First-principles data

| crystal | symmetry | system | method | result |
|---|---|---|---|---|
| orthorhombic Ni2Sc6Si | No. 71 | - | DFT-r2SCAN | E_f -0.43 eV atom⁻¹ |
| cubic GaAcO3 | No. 221 | - | DFT-HSE06 | theoretical band gap 4.94 eV |
| orthorhombic AlMg2AgSe4 | No. 31 | - | DFT-HSE06 | theoretical band gap 3.05 eV |
| monoclinic GeV3O9 | No. 9 | - | r2SCAN+U | shear modulus 32 GPa; Young's modulus 80 GPa |
| (0001) hexagonal Fe3Zr2Si surface | No. 194 | - | DFT-r2SCAN | vacuum work function 3.55 eV |
| (10-17) dolomite-type SrMgC2O6 surface | - | - | DFT-r2SCAN | surface energy σ 0.64 J/m^2 |
| trigonal V4Sc2O9 | No. 165 | element: V | PBEsol+U+V (U and V by linear response) | maximum local magnetic moment (PBEsol+U+V) 1.52 μB |
| tetragonal Be3ZnTe4 | No. 121 | - | r2SCAN+rVV10 | shear modulus 37 GPa; Young's modulus 92 GPa |
| (100) orthorhombic Ga3Ir2La surface | No. 63 | - | DFT-r2SCAN | surface energy σ 1.23 J/m^2 |
| hexagonal LiBaPO4 (lithium barium phosphate) | No. 173 | - | DFT-r2SCAN | shear modulus 36 GPa; Young's modulus 93 GPa |
| monoclinic ordered Ta3W1.5Mo0.5 | No. 11 | - | DFT-r2SCAN | E_f -0.09 eV atom⁻¹ |
| TiVTc2 | Fm-3m | - | DFT-r2SCAN | atomic volume 14.1 Å³ per atom |